Q: What does r2SCAN shifted to the HSE06 gap give for K₂PtS₂ (Immm)?
A: The refractive index along the a axis at 589 nm is 2.73, the nb(589 nm) is 2.35 and the refractive index along the c axis at 589 nm is 2.00.

Q: What does r2SCAN+rVV10 give for Ac4Ir2S (R-3m)?
A: The calculated energy gap including spin-orbit interaction is 0.00 eV.

Task: estimate the r2SCAN meta-GGA result for Ag₂Au₄Ga₃ (Cmce).
Answer: N(EF) 0.32 per eV per atom

Task: estimate the r2SCAN meta-GGA result for Al₁₁SiZr₄ (Pmmm) (remark: metallic, and in good metals electrons carry most of the heat).
Answer: ratio of bulk to shear moduli (K/G) 1.28, P-wave velocity VP 7.36 km/s, transverse elastic wave velocity vt 4.55 km/s, mean sound speed 5.02 km/s, θ_Debye 581 K and theoretical minimum κL 1.4 W m⁻¹ K⁻¹

Q: What does r2SCAN meta-GGA give for Y2Mg5 (Ibam)?
A: The unscreened intraband plasma energy is 3.27 eV, the lowest unscreened intraband plasma energy over electric-field directions is 3.01 eV, the lowest-energy plasmon is 11.19 eV, the plasmonic FOM (−Re ε/Im ε) at 633 nm is 0.91, the solar absorptance of an opaque sample is 31 % and the visible light transmission (VLT) through a 10 nm film is 38 %.

Task: estimate the r2SCAN meta-GGA result for IrLa₂O₂P₂Rh (P4̄m2).
Answer: average imaginary part of the interband relative permittivity (800–2500 nm) 5.4

Task: estimate the r2SCAN meta-GGA result for LuO₄Ru (P2₁/c).
Answer: net magnetization 0.00 μ_B/atom

Q: What does r2SCAN+U give for F₃Fe₂O (Imma)?
A: The E above hull is 43 meV atom⁻¹ and the crystal density is 4.41 g cm⁻³.